Simulation summary

Np3CrK3S8 [R-3m, No. 166], 237Np Mössbauer resonance by r2SCAN+rVV10 => neptunium isomer shift referenced to NpAl2 10 mm/s
NpK2Te3 [C2/m, No. 12], 237Np Mössbauer resonance by r2SCAN+rVV10 => neptunium isomer shift referenced to NpAl2 5 mm/s